Calculated properties

Within PBEsol, Si2CSn (Fmm2) (-3% biaxial strain in the (010) plane) (remark: without LO-TO splitting) is found to have a maximum zone-center phonon frequency (no LO-TO splitting) of 709 cm⁻¹.
Within PBEsol, HfZr2TiN2 (Pm) is found to have a bulk modulus B0 of 197 GPa.
PtPdSi4 (P4/mmm) (at 10 GPa) was studied in HSE06, where its calculated band gap Eg equals 0.00 eV.
Within PBEsol, MgCdZnSe3 (Imm2) is found to have a V/N of 25.5 Å³/atom.